Simulation summary

ordered Ba₀.₅Sr₀.₅Si₂O₂N₂ (P1, #1)
functional: r2SCAN
remark: signs depend on the cell's orientation
piezoelectric stress coefficient (e31): 0.00 C/m²
piezoelectric stress coefficient (e32): -0.14 C/m²
piezoelectric stress coefficient (e33): -0.18 C/m²
piezoelectric stress coefficient (e34): -0.01 C/m²
piezoelectric stress coefficient (e35): 0.19 C/m²
piezoelectric stress coefficient (e36): 0.00 C/m²